DFT results

Q: What does r²SCAN give for MnAsTe (P213)?
A: The volume is 23.1 Å³ per atom.

Task: estimate the r²SCAN result for YSe2 (P21/c).
Answer: volume 23.3 Å³ per atom

Q: What does r2SCAN+U give for double perovskite Ca2CrTaO6?
A: The volume is 11.5 Å³ per atom.

Q: What does r²SCAN give for LiCr(CO3)2 (R-3)?
A: The volume is 9.0 Å³ per atom.